| Compound | Space group | System | Method | Remark | Result | measured |
|---|---|---|---|---|---|---|
| Sr2Au3Ga2 | Cmcm, No. 63 | - | r2SCAN | - | interband ε2 (3 eV) 9.8; interband ε2 (5 eV) 5.4 | - |
| PtGaAl | F-43m, No. 216 | - | r2SCAN | metallic, and in good metals electrons carry most of the heat | bulk over shear modulus 4.23; longitudinal sound speed 4.45 km/s; transverse sound speed 1.89 km/s; mean sound speed 2.13 km/s; Debye temperature 246 K; minimum lattice thermal conductivity 0.69 W/(m K) | - |
| Fe3Ni | I4/mmm, No. 139 | - | r2SCAN | - | electrons per atom (filled shells, Fe 3d) 6.7; band centre from the Fermi level (filled shells, Fe 3d) -2.89 eV; electrons per atom (filled shells, Ni 3d) 8.8; band centre from the Fermi level (filled shells, Ni 3d) -2.48 eV | - |
| Fr2(OH)Cl | P21/m | - | r2SCAN+rVV10 shifted to the HSE06 gap | - | onset of direct absorption at 1 per μm 4.94 eV; calculated onset above band gap 0.44 eV; onset of direct absorption at 10 per μm 6.18 eV; direct absorption at 589 nm 0.00 per μm; efficiency of an ideal solar cell 0.5 μm thick by direct absorption 0.0 % | - |
| CsPuWO6 | Imma, No. 74 | - | r2SCAN shifted to the HSE06 gap | - | refractive index at 589 nm (along a) 2.25; refractive index at 589 nm (along b) 2.46; refractive index at 589 nm (along c) 2.31 | - |
| Sc4MgGa5 | P4/mmm, No. 123 | - | r2SCAN | - | nearest neighbours (Mg–Ga) 2.85 Å; nearest neighbours (Sc–Ga) 2.89 Å | - |
| (NH4)2NaCrF6 | Fm-3m | - | r2SCAN+U shifted to the HSE06 gap | - | refractive index at long wavelengths 1.46; electronic permittivity 2.13; refractive index at 589 nm 1.47; Abbe number 83; onset of direct absorption at 1 per μm 8.51 eV; calculated onset above band gap 2.62 eV | - |
| RhPt12Ga3 | P4/mmm, No. 123 | - | r2SCAN | - | plasma frequency 3.55 eV; rms Fermi velocity 2.96 ×10⁵ m/s; resistivity times mean free path 12.9 ×10⁻¹⁶ Ω m²; lowest plasma frequency 3.00 eV; highest plasma frequency 3.79 eV; resistivity times mean free path along best axis 11.5 ×10⁻¹⁶ Ω m² | - |
| Y3CoAu | C2/m | - | r2SCAN | - | states at Fermi level with spin-orbit coupling 0.92 per eV per atom | - |
| CsNa2Hg2F7 | I4/mmm | - | r2SCAN | - | electron mass (in the ab plane) 0.44 m_e; electron mass (along c) 0.58 m_e | - |
| FeRh3Ir12 | P4/mmm | - | r2SCAN | - | mean Bader basin volume (Fe) 9.1 Å³; mean Bader basin volume (Rh) 12.6 Å³; mean Bader basin volume (Ir) 14.8 Å³ | - |
| glaserite-type K1.5Na0.5SeO4 | - | - | r2SCAN | - | shear modulus 20.8 GPa; Young's modulus 52.0 GPa; Poisson ratio 0.25; density 3.20 g/cm³; hydrostatic bulk modulus 34.2 GPa; universal anisotropy index 0.36 | - |
| Na3MnV2Se6 | C2/m, No. 12 | - | r2SCAN | - | quadrupole coupling size (V) 2.39 MHz; highest NQR line (V) 0.474 MHz | - |
| HfNiPdSn | F-43m, No. 216 | - | r2SCAN | - | calculated band gap 0.00 eV | - |
| ScCuZn11 | C2/m, No. 12 | - | r2SCAN | - | reflectance (450 nm) 63 %; reflectance (550 nm) 59 %; reflectance (633 nm) 60 %; reflectance (650 nm) 60 % | - |
| ScIr2Sn2 | Pmmn, No. 59 | - | r2SCAN | - | mean Bader charge (Sc) 1.63 e; mean Bader charge (Ir) -1.42 e; mean Bader charge (Sn) 0.60 e | - |
| Sr2NiPt3Si4 | P-4m2 | - | r2SCAN | - | states at Fermi level with spin-orbit coupling 0.47 per eV per atom | - |
| Cs3MnCl6 | I4/mmm, No. 139 | - | HSE06 | - | calculated least direct gap 2.60 eV | - |
| Fe3Ni2 | Pmna, No. 53 | - | r2SCAN | - | magnetisation 2.00 T; spin polarisation at Fermi level -57 % | Fe0.6Ni0.4 (alloy, L1_0, P4/mmm): saturation magnetisation 1.847 T (film, partially ordered, alternate monolayer deposition) |
| Ni3Zn | Pmmn, No. 59 | - | r2SCAN | - | interband ε2 (3 eV) 9.0; interband ε2 (5 eV) 7.6 | - |
| NaEuB12 | Fm-3m | 151Eu Mössbauer spectrum | r2SCAN | - | isomer shift against EuF3 (Eu) -8.7 mm/s; quadrupole coupling (Eu) -0.60 mm/s; field gradient Vzz (Eu) -0.48 ×10²¹ V/m²; field gradient's asymmetry (Eu) 0.00 | - |
| SrSn2Cl6·5H2O | C2/c, No. 15 | - | r2SCAN+rVV10 | - | electron mass (at 2° from [10−1]) 2.1 m_e; electron mass (along b) 2.9 m_e; electron mass (at 25° from the normal to the ab plane) 5.4 m_e | - |
| Cu2SnCl6 | R3 | - | r2SCAN with spin–orbit coupling | - | valence spin splitting 18 meV; valence spin splitting coefficient α 0.06 eV Å; conduction spin splitting 0.00 meV | - |
| VNiB3 | Cmcm, No. 63 | - | r2SCAN | - | states at the Fermi level per eV per atom of its element (V 3d) 0.83; states at the Fermi level per eV per atom of its element (Ni 3d) 0.64; states at the Fermi level per eV per atom of its element (B 2p) 0.10 | - |